Calculated properties

| formula | symmetry | case | theory | remark | result |
|---|---|---|---|---|---|
| α-germanium | - | point defect Sᵢ, most stable configuration on the diffusion path | DD-r²SCAN | the same calculation in r2SCAN missed its lab check | P_min (q = 0), lowest principal value of the elastic dipole tensor Pij (P > 0 for expansion) 4.1 eV; intermediate principal elastic dipole component, charge 0 (sign convention: positive = expansive) 5.9 eV; P1 in the 0 charge state (elastic dipole principal values ordered P1 ≥ P2 ≥ P3, positive for dilatation of the crystal) 23.7 eV |
| the gas-phase reaction InCl2(NEt2) → InHCl2 + EtN=CHMe | - | - | ωB97M-V//PBE0-D3(BJ) in PySCF | not checked against measurements | enthalpy of activation, ΔH‡, at T = 298 K for one step 140.9 kJ mol⁻¹ |
| gas-phase DEA reaction BCl₂(O₂CH) + e⁻ → BCl(O₂CH) + Cl⁻ | - | - | ωB97M-V//ωB97X-D3(BJ) | not checked against measurements | thermochemical onset at 0 K 0.82 eV |
| gas-phase reaction TiCp(NMe2)3 + H2 → TiCpH(NMe2)2 + HNMe2 | - | - | PBE0-D3(BJ) | - | magnitude of the imaginary frequency at the transition state 1115 cm^-1; rTS(H-H, breaking) 0.968 Å; internuclear distance of the partially broken Ti-N bond in the activated complex 2.164 Å; r‡(N···H), forming 1.378 Å; r‡(Ti···H), forming 2.005 Å |
| hcp Co | P63/mmc | Li on Co's site | DFT (PBEsol) | the same calculation in RPBE missed its lab check | defect relaxation volume 0.1 Å^3; dE_f/dε for biaxial strain in the (001) plane, tension positive 6 meV/%; strain coefficient of the formation energy for uniaxial stress along [100], tension positive 2 meV/% |
| parallel-oriented MoSe₂ bilayer during a lateral shift of its top layer from AbA BcB to AbA CaC stacking | - | anion sites in capitals, lowest plane first, at a biaxial strain of +1% | DFT-LDA | not checked against measurements | lattice constant (fixed at the monolayer value under this strain) 3.277 Å; change in the electrostatic potential offset (upper vacuum plateau minus lower) 149.7 mV; switchable 2D sheet polarization (half the size of the change in dipole per area normal to the plane) 0.663 pC/m; sliding activation barrier Ea 21.60 meV per unit cell; sliding energy barrier per unit area 2.323 meV/Å^2; maximum interfacial shear stress between the sliding layers 629 MPa |
| gas-phase dissociative electron attachment e⁻ + Ir(dmae) → Ir⁻ + dmae | - | dmae: 2-dimethylaminoethoxo | B2GP-PLYP-D3(BJ)//ωB97X-D3(BJ) | not checked against measurements | thermochemical onset at 0 K 2.15 eV |
| W(110) (clean surface) | - | reaction MoO2Cl2 → MoOCl2* + O* at a full inhibitor layer of butylphosphonic acid (bound by BuPO3H2 → PC4H10O3* + ½ H2; 5.4 per nm²), 1.48 nm² supercell | r²SCAN+rVV10 | not checked against measurements; a higher saddle may lie on the way; other bonds change too; the inhibitors move aside, over an unknown barrier; the top may be a constrained point on the way into the layer | ΔE‡ relative to the separated reactants 0.71 eV; increase in TS energy caused by the inhibitor, relative to the uninhibited surface, each at its best site 5.74 eV |
| wurtzite AlN | P63mc | Si on Al's site next to interstitial N, in its lowest form at each charge | hybrid DFT (HSE06) | the pair may not be bound; not checked against measurements | double donor level (2+/+) above Ev 1.27 eV; pressure derivative of the (+2/+1) level position above the valence-band maximum -12 meV/GPa; ∂(E_CBM − ε(+2/+1))/∂P 56 meV/GPa |
| amorphous In-Zn-O with In:Zn = 1:1 | - | In atom (bonded to 6 O; 2.34 Å from the defect) at an O vacancy (charge +2; the missing O was bonded to 4 In; nearest metals In at 2.1 Å, In at 2.3 Å, In at 2.3 Å, In at 2.6 Å and Zn at 3.0 Å) | LAK on r²SCAN geometries | such values missed their lab check, which had only other elements; a learned potential made the glass | ¹¹⁵In quadrupolar coupling constant C_Q 173 MHz |
| Si(111) surface with each topmost Si atom bonded to one H atom | - | etch step (*Si)GeHCl2 → *SiH + GeCl2(g) (GeCl2 leaving), 1.15 nm² surface cell | r²SCAN+rVV10 | not checked against measurements | reaction energy (to the adsorbed products, before desorption) 0.55 eV |
| gaseous AlMe3(OMe2) | - | name: (dimethyl ether)trimethylaluminium | ωB97X-D3(BJ) | - | zero-point vibrational energy 5.167 eV |
| Si-CH₃-terminated amorphous SiO₂ (4.1 groups per nm²) | - | RuO4 adsorbed, 1.45 nm² supercell | transition-state theory on HSE06-D3(BJ)//r²SCAN+rVV10 | not checked against measurements; a lower, reacted state exists; one patch of a glass that a learned potential made; the slab may have a lower form | molecular desorption activation energy from the local Arrhenius slope at 250 °C 0.54 eV; log10 of the molecular desorption rate constant in s⁻¹ at 150 °C 8.8; log10 of the molecular desorption rate constant in s⁻¹ at 250 °C 10.1; log10 of the molecular desorption rate constant in s⁻¹ at 350 °C 10.9; log10 of the molecular desorption rate constant in s⁻¹ at 450 °C 11.5 |
| 4H-SiC | P63mc | In on C's site, 4H polytype, hexagonal (h) C site, charge +2, 3 unpaired electrons, no free-carrier scattering, 1e20 defects/cm³, averaged over directions | PBEsol (partly with r²SCAN force constants) + T-matrix and Boltzmann transport | the same calculation in r2SCAN missed its lab check on dopants that give free carriers; the defect's scattering is probably a little low; leaves out scattering by the defect's spin or reorientation; from a small supercell, whose images affect the defect strongly | κ_lat at room temperature with boundary scattering (L = 20 nm) 23.3 W m-1 K-1; κ_lat at room temperature with boundary scattering (L = 100 nm) 48.6 W m-1 K-1; κ_lat at room temperature with boundary scattering (L = 1000 nm) 80.9 W m-1 K-1 |
| slab model of the orthorhombic Pca21 HfO₂ (110) surface (free-standing, 8 cation layers) | - | polar c axis, optimized in-plane lattice constants, as-cut surface areas used, unpassivated | r²SCAN+rVV10 | this method missed its lab check | interlayer relaxation between cation layers 1 and 2 relative to the bulk (numbered from the surface, averaged over both faces) -18.2 %; interlayer relaxation between cation layers 2 and 3 relative to the bulk (numbered from the surface, averaged over both faces) 8.0 %; interlayer relaxation between cation layers 3 and 4 relative to the bulk (numbered from the surface, averaged over both faces) -6.0 %; interlayer relaxation between cation layers 4 and 5 relative to the bulk (numbered from the surface, averaged over both faces) 3.3 % |
| gaseous Zr(NH2)4 | - | name: tetraamidozirconium | ωB97M-V//ωB97X-D3(BJ) | - | cation energy change on optimisation from the neutral molecule's geometry -0.88 eV |
| Pt2Al3 | P-3m1 | Pt on Al's site, the 2d Al site | RPBE + dilute-defect thermodynamics | not checked against measurements | low-T effective defect formation energy, E_f^eff, for the on-stoichiometry crystal 2.41 eV |
| β-Si₃N₄(0001) functionalized with NH₂ at 6.0/nm² and NH at 6.0/nm² | - | band of the N-H stretch of hydrogen-bonded NH2 bonded to Hf and Si (one mode per cell) at the reacting site after the step N-HfCl3* + NH3 → N-HfCl2(NH2)* + HCl (earlier: HfCl4 binds at N-H and loses Cl as HCl), cell area 1.5 nm² | rev-vdW-DF2 | such values missed their lab check in r2SCAN+rVV10; the product may have lower forms | vibrational frequency in the harmonic approximation 3079 cm^-1 |
| gas-phase ligand-exchange intermediate (reactants ScCl₃ + Al(CH₃)₃, products Sc(CH₃)Cl₂ + Al(CH₃)₂Cl) | - | on the singlet surface, new bonds made with the old ones still present | PW6B95-D3(BJ)//ωB97X-D3(BJ) | not checked against measurements | relative enthalpy at 298 K (vs. separated reactants) -143.5 kJ mol⁻¹ |
| gas-phase dissociation GaMe(NiPr2) → Ga(NiPr2) + CH3 | - | - | PBE0-D3(BJ)//ωB97X-D3(BJ) | not checked against measurements | bond dissociation energy D_0 1.07 eV |
| Ti(CH₃)Cl(a) → TiCl(a) + CH₃(a) on the Si-terminated (111) surface of TiSi₂ with the C54 structure | - | - | harmonic transition-state theory on r²SCAN+rVV10//rev-vdW-DF2 | the same calculation in rev-vdW-DF2 missed its lab check on barriers | log10(kf/s⁻¹) at 200 °C 11.6; log10(kf/s⁻¹) at 300 °C 11.8; log10(kf/s⁻¹) at 400 °C 12.0; log10 kb (s⁻¹ per site, unit coverages) at 300 °C 8.1 |
| cubic TiN (titanium nitride) | Fm3̄m | isolated [110] nanowire with a diameter of 0.98 nm, made, periodic Ti₁₂N₁₂ cell of 24 atoms, current parallel to the wire, at 300 K | PBEsol on rescaled r²SCAN geometries | not checked against measurements; a lower magnetic state may have been missed; very sensitive to the Fermi level | ballistic conductance 3.73 G₀; ballistic conductance per unit area 0.385 ×10¹⁵ S/m²; ballistic conductance per area normalized to the bulk value 0.304; σ/σ_bulk (same constant τ) 0.118; relative contribution of the higher-conductance spin channel to the ballistic conductance 50 % |
| the reaction CHNH2* → NH2* + CH* on Si-terminated MnP-type RhSi(011) (axes b < a < c) | - | - | optB88-vdW//rev-vdW-DF2 | the same calculation in rev-vdW-DF2 missed its lab check | activation energy (Ea) relative to the adsorbed reactant state 0.89 eV |
| non-crystalline In–Ga–Zn oxide with [In]:[Ga]:[Zn] = 2:1:2 | - | O atom (neighbours Ga at 1.84 Å (which has 3 O), Zn at 2.01 Å (4 O), In at 2.23 Å (5 O), Ga at 2.31 Å (5 O); 2.82 Å from the defect) at an O vacancy (charge +1; the missing O was bonded to 2 Ga and 1 Zn; nearest metals Ga at 1.6 Å, Ga at 1.9 Å, Zn at 2.1 Å, Zn at 3.0 Å and In at 3.2 Å) | DFT (r2SCAN) | a learned potential made the glass; this form is never the stable one in HSE06 | l = 0 component of the spin population in the atom's PAW augmentation sphere 0.004 electrons; p-projected spin density integrated over the atomic PAW sphere 0.049 electrons |